DFT results

r²SCAN run on NaCu3Te2 (R-3m) finished: strongest infrared line = 120 cm-1, strongest infrared line's intensity = 201 km/mol, total infrared intensity = 676 km/mol, highest polar longitudinal frequency = 203 cm-1
r2SCAN+rVV10 and r2SCAN run on corderoite (Hg₃S₂Cl₂) finished: strongest infrared line = 122 cm-1, strongest infrared line's intensity = 421 km/mol, total infrared intensity = 1085 km/mol, highest polar longitudinal frequency = 321 cm-1
r2SCAN+rVV10 and r2SCAN run on SnHPO4 (P21/c) finished: strongest infrared line = 2833 cm-1, strongest infrared line's intensity = 4072 km/mol, total infrared intensity = 9587 km/mol, highest polar longitudinal frequency = 2967 cm-1
r²SCAN run on Mg₂GeO₄ (Imma) finished: strongest infrared line = 368 cm-1, strongest infrared line's intensity = 1132 km/mol, total infrared intensity = 4284 km/mol, highest polar longitudinal frequency = 797 cm-1
r2SCAN+rVV10 and r2SCAN run on HfTe₅ (Cm) finished: strongest infrared line = 29 cm-1, strongest infrared line's intensity = 428 km/mol, total infrared intensity = 1909 km/mol, highest polar longitudinal frequency = 187 cm-1
r²SCAN run on YIn(AsO4)2 (I-4m2) finished: strongest infrared line = 776 cm-1, strongest infrared line's intensity = 2981 km/mol, total infrared intensity = 7841 km/mol, highest polar longitudinal frequency = 940 cm-1
r2SCAN+U and HSE06 run on KV(HPO3)2 (Cmc21) finished: strongest infrared line = 1017 cm-1, strongest infrared line's intensity = 2136 km/mol, total infrared intensity = 8339 km/mol, highest polar longitudinal frequency = 2557 cm-1
r²SCAN run on ScZr3F15 (R-3c) finished: strongest infrared line = 459 cm-1, strongest infrared line's intensity = 3171 km/mol, total infrared intensity = 9788 km/mol, highest polar longitudinal frequency = 651 cm-1
r2SCAN+U+rVV10 and HSE06 run on KFeCl₄ (Pnna) finished: strongest infrared line = 371 cm-1, strongest infrared line's intensity = 201 km/mol, total infrared intensity = 748 km/mol, highest polar longitudinal frequency = 408 cm-1
r2SCAN+U and HSE06 run on AgZnCrF₆ (P3̄1c) finished: strongest infrared line = 506 cm-1, strongest infrared line's intensity = 776 km/mol, total infrared intensity = 2127 km/mol, highest polar longitudinal frequency = 592 cm-1
r²SCAN run on K₂Li(NH₂)₃ (P4₂/m) finished: strongest infrared line = 409 cm-1, strongest infrared line's intensity = 407 km/mol, total infrared intensity = 2609 km/mol, highest polar longitudinal frequency = 3456 cm-1
r2SCAN+rVV10 and r2SCAN run on C₃H₄AgN₃ (Pna2₁) finished: strongest infrared line = 1479 cm-1, strongest infrared line's intensity = 77.4 km/mol, total infrared intensity = 738 km/mol, highest polar longitudinal frequency = 3262 cm-1
r²SCAN run on Ca₃P₄ (Fdd2) finished: strongest infrared line = 241 cm-1, strongest infrared line's intensity = 597 km/mol, total infrared intensity = 2926 km/mol, highest polar longitudinal frequency = 427 cm-1
r²SCAN run on HfO2 (Pbcn) finished: strongest infrared line = 442 cm-1, strongest infrared line's intensity = 709 km/mol, total infrared intensity = 3555 km/mol, highest polar longitudinal frequency = 753 cm-1
r2SCAN+rVV10 and HSE06 run on MnSb₂S₄ (C2/m) finished: strongest infrared line = 165 cm-1, strongest infrared line's intensity = 1676 km/mol, total infrared intensity = 3888 km/mol, highest polar longitudinal frequency = 342 cm-1
r2SCAN+rVV10 and PBEsol+U run on MnGeS₄ (C2/m) finished: strongest infrared line = 266 cm-1, strongest infrared line's intensity = 1060 km/mol, total infrared intensity = 2949 km/mol, highest polar longitudinal frequency = 390 cm-1
r2SCAN and HSE06 run on NiPt(CN)₆ (Fm3̄m) finished: strongest infrared line = 463 cm-1, strongest infrared line's intensity = 429 km/mol, total infrared intensity = 807 km/mol, highest polar longitudinal frequency = 2295 cm-1
r2SCAN+rVV10 and r2SCAN run on BaTaNbS6 (P3) finished: strongest infrared line = 254 cm-1, strongest infrared line's intensity = 1237 km/mol, total infrared intensity = 4992 km/mol, highest polar longitudinal frequency = 406 cm-1
r2SCAN+U and HSE06 run on Cs2CoSiO4 (Cmc21) finished: strongest infrared line = 893 cm-1, strongest infrared line's intensity = 1181 km/mol, total infrared intensity = 4097 km/mol, highest polar longitudinal frequency = 973 cm-1
r2SCAN+rVV10 and HSE06 run on C₆H₈N₂NiO₄S (Cmcm) finished: strongest infrared line = 1064 cm-1, strongest infrared line's intensity = 1003 km/mol, total infrared intensity = 6644 km/mol, highest polar longitudinal frequency = 3501 cm-1
r2SCAN+rVV10 and r2SCAN run on LaAgGeTe₃ (P2₁/m) finished: strongest infrared line = 109 cm-1, strongest infrared line's intensity = 427 km/mol, total infrared intensity = 1963 km/mol, highest polar longitudinal frequency = 167 cm-1
r²SCAN run on Lu₆UO₁₂ (R3̄) finished: strongest infrared line = 344 cm-1, strongest infrared line's intensity = 4884 km/mol, total infrared intensity = 15709 km/mol, highest polar longitudinal frequency = 667 cm-1
r²SCAN run on monoclinic AlNbO4 (C2/m) finished: strongest infrared line = 500 cm-1, strongest infrared line's intensity = 1704 km/mol, total infrared intensity = 7347 km/mol, highest polar longitudinal frequency = 1041 cm-1
r2SCAN+rVV10 and HSE06 run on Rb₂CuCl₄ (Cmce) finished: strongest infrared line = 232 cm-1, strongest infrared line's intensity = 161 km/mol, total infrared intensity = 659 km/mol, highest polar longitudinal frequency = 315 cm-1